Computed values

PET-OMat-S (machine-learned potential) run on monoclinic cobalt arsenic sulfide (P2/m, no. 10) finished: E − E(Pca21) = 123.2 meV atom⁻¹